Simulation summary

ScAlN2 (R-3m) was studied in r2SCAN meta-GGA (remark: doubtful: it includes the strain energy of another functional's geometry), where its formation energy from the elements equals -1.71 eV/atom. Within PBE+D3(BJ), the indium gallium arsenide In$_{2}$GaAs$_{3}$ (P3m1, no. 156) is found to have a formation energy from the elements of -0.20 eV/atom.